DFT results

one Mo atom adsorbed on two Pd monolayers grown pseudomorphically on Cu(100)
functional: RPBE
remark: the same calculation in r2SCAN+rVV10 missed its lab check on metal adatoms; the adatom is partly embedded, or the surface buckles under it; probably depends on the cell's size; functionals disagree on its spin; the added element's arrangement is assumed
E$_{ads}$ (vs. isolated atom, negative = bound): -4.967 eV

single nickel adatom on iridium (111) subjected to 1.5% in-plane biaxial compression
functional: RPBE
remark: the same calculation in r2SCAN+rVV10 missed its lab check on metal adatoms
E$_{ads}$ (vs. isolated atom, negative = bound): -3.492 eV

single Ag atom adsorbed on Ta(100)
functional: GGA-PBEsol
remark: the same calculation in r2SCAN+rVV10 missed its lab check on metal adatoms
E$_{ads}$ (vs. isolated atom, negative = bound): -3.276 eV

a single Ga adatom on Si(111), with one F on each top Si atom
functional: GGA-PBEsol
remark: the same calculation in r2SCAN+rVV10 missed its lab check on metal adatoms; an idealized termination
E$_{ads}$ (vs. isolated atom, negative = bound): -1.798 eV

single Pd atom adsorbed on Ni(100)
functional: RPBE
remark: the same calculation in r2SCAN+rVV10 missed its lab check on metal adatoms
E$_{ads}$ (vs. isolated atom, negative = bound): -3.084 eV

a single Mn adatom on Ti(0001) under 3% of biaxial compression
functional: RPBE
remark: the same calculation in r2SCAN+rVV10 missed its lab check on metal adatoms; the adatom is metastable, as it's lower once it enters or rearranges the surface; probably depends on the cell's size; functionals disagree on its spin; the clean slab's structure differs between functionals
E$_{ads}$ (vs. isolated atom, negative = bound): -2.888 eV

single N adatom on bare CoSi2(111), ending in a Si-Co-Si trilayer
functional: rev-vdW-DF2
remark: not checked against measurements
E$_{ads}$ (vs. isolated atom, negative = bound): -4.926 eV

isolated molybdenum adatom on the (111) surface of aluminum subjected to 3% tensile biaxial strain
functional: GGA-PBEsol
remark: the same calculation in r2SCAN+rVV10 missed its lab check on metal adatoms; functionals disagree on its spin
E$_{ads}$ (vs. isolated atom, negative = bound): -4.229 eV